Computed values

Within PET-OMat-S (machine-learned potential), rock-salt TlCl (space group Fm-3m) (-2% biaxial strain in the (110) plane) is found to have a total energy per atom referenced to zero strain of 2.478 meV per atom and an average in-plane normal stress (+ tensile, − compressive) of -0.594 GPa.

LiCa2AgCl6 (space group R3) (+2% biaxial strain in the (0001) plane) was studied in PET-MAD-S 1.6 (machine-learned potential), where its total energy per atom referenced to zero strain equals 2.707 meV per atom and its average in-plane normal stress (+ tensile, − compressive) equals 0.861 GPa.

As1 B4 P3 (space group I-42m) ([001] axis strained uniaxially by -1%) was studied in PBEsol, where its total energy per atom referenced to zero strain equals 1.145 meV per atom and its uniaxial stress (tension positive) equals -2.954 GPa.

Within PET-OMat-S (machine-learned potential), La2 Ni3 Sb4 Zn1 (space group P-4m2) ([110] axis strained uniaxially by -0.5%) is found to have a total energy per atom referenced to zero strain of 0.122 meV per atom and a uniaxial stress (tension positive) of -0.375 GPa.

Within PET-OMAD-S (machine-learned potential), α-Mg2V2O7 (space group P21/c) (-3% uniaxial strain along [010]) is found to have a total energy per atom referenced to zero strain of 4.501 meV per atom and a uniaxial stress (tension positive) of -4.124 GPa.

Within MACE-MPA-0 (machine-learned potential), Zr4Ir4Si3Ge (space group Pm) (-4.5% uniaxial strain along [100], other dimensions held) is found to have a total energy per atom referenced to zero strain of 31.53 meV per atom and a uniaxial stress (tension positive) of -14.16 GPa.

Li5HCl4 (space group I4/mmm) (+2% uniaxial strain along [110]) was studied in SevenNet-0+D3(BJ) (machine-learned potential), where its total energy per atom referenced to zero strain equals 1.093 meV per atom and its uniaxial stress (tension positive) equals 1.165 GPa.

Cr6 Ga1 Ge1 (space group Pm-3) (+2.4% (001) biaxial strain, out-of-plane dimension fixed) was studied in MACE-MPA-0 (machine-learned potential), where its total energy per atom referenced to zero strain equals 20.42 meV per atom and its average in-plane normal stress (+ tensile, − compressive) equals 10.54 GPa.

Br5 Ca4 Sb1 (space group C2/m) ([010] axis strained uniaxially by +3%) was studied in PET-OMat-S (machine-learned potential), where its total energy per atom referenced to zero strain equals 3.564 meV per atom and its uniaxial stress (tension positive) equals 1.083 GPa.

Within PBEsol, In6 S7 (space group P21/m) ([010] axis strained uniaxially by +0.8%) is found to have a total energy per atom referenced to zero strain of 0.311 meV per atom and a uniaxial stress (tension positive) of 0.570 GPa.

Al3 B1 Ga1 P5 (space group Cm) (under uniaxial strain of +2% in the [001] direction, other dimensions fixed) was studied in PET-OMat-S+D3(BJ) (machine-learned potential), where its total energy per atom referenced to zero strain equals 3.535 meV per atom and its uniaxial stress (tension positive) equals 3.051 GPa.

Al1 Ga1 O7 Zn4 (space group P63/mmc) ((0001) in-plane biaxial strain of +3%) was studied in PBEsol, where its total energy per atom referenced to zero strain equals 17.19 meV per atom and its average in-plane normal stress (+ tensile, − compressive) equals 8.199 GPa.

Within MACE-MPA-0+D3(BJ) (machine-learned potential), O6 Sr1 Ta2 (space group P-31m) ((10-10) in-plane biaxial strain of +1.2%) is found to have a total energy per atom referenced to zero strain of 2.181 meV per atom and an average in-plane normal stress (+ tensile, − compressive) of 1.967 GPa.

Within PET-OMat-S (machine-learned potential), RuCoCuAl (space group P4mm) (+6.75% shear strain between [001] and [110]) is found to have a total energy per atom referenced to zero strain of 23.20 meV per atom and a shear stress of 8.879 GPa.

N8 Pb3 Si3 (space group P-6) ((0001) in-plane biaxial strain of -1.6%) was studied in r2SCAN, where its total energy per atom referenced to zero strain equals 6.162 meV per atom and its average in-plane normal stress (+ tensile, − compressive) equals -4.239 GPa.

Within PET-OMat-S (machine-learned potential), B2 Ni4 Pd1 Pt1 (space group Amm2) (+1.6% (001) biaxial strain, out-of-plane dimension fixed) is found to have a total energy per atom referenced to zero strain of 7.469 meV per atom and an average in-plane normal stress (+ tensile, − compressive) of 6.794 GPa.

S2 Se2 Sn1 Zr1 (space group Cm) ((010) in-plane biaxial strain of -1.5%) was studied in r2SCAN, where its total energy per atom referenced to zero strain equals 3.209 meV per atom and its average in-plane normal stress (+ tensile, − compressive) equals -1.296 GPa.

Within PBEsol, wurtzite GeC (space group P63mc) ((0001) in-plane biaxial strain of -1.5%) is found to have a total energy per atom referenced to zero strain of 8.670 meV per atom and an average in-plane normal stress (+ tensile, − compressive) of -7.955 GPa.

Within PET-OMat-S (machine-learned potential), Al1 Ni6 Tl3 Y2 (space group C2/m) ((100) in-plane biaxial strain of +3%) is found to have a total energy per atom referenced to zero strain of 11.03 meV per atom and an average in-plane normal stress (+ tensile, − compressive) of 3.059 GPa.

Within r²SCAN+rVV10, C19Cr2Fe3O19Sb2 (space group P-1) (-2% uniaxial strain along [010]) is found to have a total energy per atom referenced to zero strain of 0.441 meV per atom and a uniaxial stress (tension positive) of -0.461 GPa.

ordered Hf0.2Ti0.8N (space group I4/mmm) ([110] axis strained uniaxially by +1.5%) was studied in PET-MAD-S 1.6 (machine-learned potential), where its total energy per atom referenced to zero strain equals 3.384 meV per atom and its uniaxial stress (tension positive) equals 7.056 GPa.

Within PBEsol, InAl3P4 (space group Amm2) (+2% biaxial strain in the (100) plane) is found to have a total energy per atom referenced to zero strain of 8.488 meV per atom and an average in-plane normal stress (+ tensile, − compressive) of 3.127 GPa.

Within SOGGA11, Ag1 Al1 O2 (space group P63/mmc) (shear strain of +2.25% between the [0001] and [11-20] directions) is found to have a total energy per atom referenced to zero strain of 0.187 meV per atom and a shear stress of 0.214 GPa.

Within r²SCAN+D3(BJ), H1 Rh1 S2 (space group Pmn21) (+1.6% (010) biaxial strain, out-of-plane dimension fixed) is found to have a total energy per atom referenced to zero strain of 4.880 meV per atom and an average in-plane normal stress (+ tensile, − compressive) of 3.176 GPa.